* NbReO6 (space group P4): r²SCAN+rVV10 energy of formation -2.19 eV per atom
* InSbO4 (space group I41md): r²SCAN+rVV10 energy of formation -1.75 eV per atom
* TlCdCl3 (space group Cmcm): r²SCAN+rVV10 energy of formation -1.37 eV per atom
* CrCl2 (space group P-4m2): r²SCAN+rVV10 density 2.82 g/cm³, energy above competing phases 185 meV/atom, cohesive energy 3.39 eV/atom, states at Fermi level 0.01 per eV per atom [observed: CrCl2 (Pnnm): density = 2.88 g/cm³ (298 K), cohesive energy = 3.58 eV per atom (heats of formation)]
* Cs3SbTe4 (space group P1): HSE calculated least direct gap 1.89 eV
* Tl2Si4O9 (space group C2): HSE calculated band gap 4.15 eV
* O3-NaCoO2(10-14) slab, NSP calculation: r²SCAN+rVV10 ionization potential 3.74 eV
* Y-CsSnI3, H_i: r²SCAN+rVV10, against HSE06's band edges defect's donor level, below the conduction-band bottom 1.65 eV, interstitial hydrogen's acceptor level above the valence-band top 1.03 eV, defect's deepest level, from the nearer band edge 1.03 eV